First-principles data

When an interstitial Mg in organosilicate glass (SiCOH) with a methyl-to-Si ratio of 1 (charge +2, mean over cells) is calculated with HSE06 on r2SCAN geometries (remark: not checked against measurements; the glass is a bond-switching model), the E$_m$ for migration 10 Å away from the lowest-energy site is 2.12 eV.
When an extra Ca atom in amorphous SiO2 of ordinary density, built by bond switching (charge +2, mean over cells) is calculated with HSE06 on r2SCAN geometries (remark: not checked against measurements; the glass is a bond-switching model), the E$_m$ for migration 10 Å away from the lowest-energy site is 0.99 eV.
We ran r2SCAN+rVV10 on r2SCAN geometries on copper interstitial in amorphous As$_2$Se$_3$ (charge 0, mean over cells) (remark: not checked against measurements; a learned potential made the glass; charge or spin leaves the guest in some cells; the guest binds to a flaw of the glass in some cells) and found that its E$_m$ for migration 10 Å away from the lowest-energy site is 0.79 eV.
We ran r²SCAN on an interstitial Li atom in hydrogenated amorphous carbon (a-C:H) containing 36 at.% H (charge +1, mean over cells) (remark: not checked against measurements; the glass is a bond-switching model) and found that its E$_m$ for migration 10 Å away from the lowest-energy site is 1.05 eV.
When sodium interstitial in amorphous TiSi$_2$O$_6$ (charge +1, mean over cells) is calculated with DD-PBE0 on r2SCAN geometries (remark: not checked against measurements; a learned potential made the glass), the E$_m$ for migration 10 Å away from the lowest-energy site is 0.66 eV.
When interstitially incorporated Na in H-containing amorphous SiBCN (8% H) (charge +1, mean over cells) is calculated with HSE06 on r2SCAN geometries (remark: not checked against measurements; the glass is a bond-switching model; the guest binds to a flaw of the glass in some cells), the E$_m$ for migration 10 Å away from the lowest-energy site is 1.01 eV.
When an extra Na atom in amorphous La2O3 (charge +1, mean over cells) is calculated with PBEsol on r2SCAN geometries (remark: not checked against measurements; a learned potential made the glass; a lower path may be missing), the E$_m$ for migration 10 Å away from the lowest-energy site is 2.54 eV.
We ran DD-PBE0 on r2SCAN geometries on lanthanum interstitial in amorphous La$_2$O$_3$ (charge +3, mean over cells) (remark: not checked against measurements; a learned potential made the glass; a saddle is unconfirmed; may be too low, as a lower state was found; a lower path may be missing) and found that its E$_m$ for migration 10 Å away from the lowest-energy site is 5.85 eV.